We ran r2SCAN+U and HSE06 on CuCoP2O7 in P1 and found that its piezoelectric stress coefficient e_33 maximized over crystal orientation is 1.10 C/m2, its highest thickness coupling coefficient k_t² is 6.3 % and its largest effective e_31 of a substrate-clamped film is 2.71 C/m2.

When MgCdTe2 in Cm is calculated with r2SCAN+rVV10, the ΔH_f is -0.77 eV/atom.

We ran r2SCAN on pyrochlore Y₂Hf₂O₇ and found that its frequency of the strongest IR mode is 305 1/cm, its highest infrared intensity among the vibrational modes is 5900 km/mol, its ΣI_IR is 11571 km/mol and its highest LO frequency of the IR-active modes is 689 1/cm.

When electron carriers in InPSeS₃ in P1 is calculated with HSE06 + SOC, the absolute Seebeck coefficient S(T = 300 K) at doping level N = 1e+18 cm⁻³ is -524 uV/K, the absolute Seebeck coefficient S(T = 300 K) at doping level N = 1e+19 cm⁻³ is -329 uV/K, the absolute Seebeck coefficient S(T = 300 K) at doping level N = 1e+20 cm⁻³ is -155 uV/K and the absolute Seebeck coefficient S(T = 300 K) at doping level N = 1e+21 cm⁻³ is -62 uV/K.